First-principles data

[PBEsol on r2SCAN geometries] Ta2AlC (space group P63/mmc), Na migration by the vacancy mechanism, on Al's site, paired with a vacancy of Al (remark: not checked against measurements; activation energies built on it missed their lab check): migration barrier (within the (001) plane) = 0.84 eV, top of the highest hop in which the guest moves (above the lowest guest-vacancy pair) = 0.70 eV
[PBEsol on r2SCAN geometries] HfC (space group Fm-3m), Pt diffusing interstitially (remark: not checked against measurements): migration barrier (in all three dimensions) = 2.79 eV, solution energy at the highest saddle (against bulk Pt) = 9.69 eV, energy of the true interstitial above the lowest form, where it takes a host atom's site = 2.36 eV, migration barrier as a true interstitial, never resting on a host atom's site = 0.45 eV
[PBEsol on r2SCAN geometries] Ni2Al3 (space group P-3m1), Ir migration by the vacancy mechanism, on Ni's site, paired with a vacancy of Ni (remark: not checked against measurements; activation energies built on it missed their lab check): migration barrier (within the (001) plane) = 3.05 eV, upper bound on the migration barrier (in all three dimensions) = 3.13 eV, top of the highest hop in which the guest moves (above the lowest guest-vacancy pair) = 3.13 eV
[optB86b-vdW on r2SCAN geometries] V2AlC (space group P63/mmc), Ga migration by the vacancy mechanism, on Al's site, paired with a vacancy of Al (remark: not checked against measurements; activation energies built on it missed their lab check): migration barrier (within the (001) plane) = 0.74 eV, top of the highest hop in which the guest moves (above the lowest guest-vacancy pair) = 0.60 eV
[RPBE] diffusion of the pair of substitutional Nb and a vacancy on Ni sites along the Σ5 (310)[001] symmetric tilt grain boundary in CsCl-type NiAl (remark: not checked against measurements; a lower path may exist): migration barrier (along [001]) = 1.94 eV, migration barrier (along [1-30]) = 4.21 eV, migration barrier in the easiest direction minus the bulk's = -0.42 eV, migration barrier in the easiest direction minus the bulk's, plus the segregation energy = -2.31 eV
[r2SCAN] diffusion of the pair of substitutional Zn and a vacancy on Si sites along the (011) twin boundary in C54 TiSi2, with a the shortest axis and c the longest (remark: not checked against measurements): migration barrier (along [100]) = 0.94 eV, migration barrier (along [01-1]) = 1.02 eV, migration barrier in the easiest direction minus the bulk's = 0.08 eV, migration barrier in the easiest direction minus the bulk's, plus the segregation energy = -0.39 eV
[PBEsol] diffusion of the pair of substitutional Si and a vacancy on Rh sites along the Σ5 (310)[001] symmetric tilt grain boundary in CsCl-type RhAl (remark: not checked against measurements; a path might leave an antisite behind): migration barrier (along [1-30]) = 4.75 eV, migration barrier in the easiest direction minus the bulk's = -1.96 eV, migration barrier in the easiest direction minus the bulk's, plus the segregation energy = -4.43 eV
[PBEsol] alpha-quartz GeO2 (space group P3121), Br migration by the interstitial mechanism, path: the lowest for long-range travel along one line, charge -1 (remark: not checked against measurements): migration barrier = 0.23 eV
[r2SCAN] NbB2 (space group P6/mmm), Ni diffusing interstitially (remark: not checked against measurements; the ideal crystal is unstable in this method): migration barrier (within the (001) plane) = 2.43 eV, migration barrier (in all three dimensions) = 2.62 eV, solution energy at the highest saddle (against bulk Ni) = 6.97 eV, energy of the true interstitial above the lowest form, where it takes a host atom's site = 2.21 eV, migration barrier as a true interstitial, never resting on a host atom's site = 0.22 eV
[r2SCAN] Mo3Al (space group Pm-3n), vacancy-assisted Ru migration, on Mo's site, paired with a vacancy of Mo (remark: not checked against measurements; an upper bound; activation energies built on it missed their lab check): migration barrier (along [001]) = 3.41 eV, upper bound on the migration barrier (in all three dimensions) = 3.52 eV, top of the highest hop in which the guest moves (above the lowest guest-vacancy pair) = 3.19 eV
[r2SCAN] zinc-blende GaP (space group F-43m), Co diffusing interstitially, path: the lowest for long-range travel, charge +1 (remark: not checked against measurements): migration barrier = 0.59 eV
[PBEsol] diffusion of the pair of substitutional O and a vacancy on N sites along the Σ13 (510)[001] symmetric tilt grain boundary in rock-salt TiN (remark: not checked against measurements): migration barrier (along [001]) = 2.37 eV, migration barrier (along [1-50]) = 3.18 eV, migration barrier in the easiest direction minus the bulk's = -1.00 eV, migration barrier in the easiest direction minus the bulk's, plus the segregation energy = -1.53 eV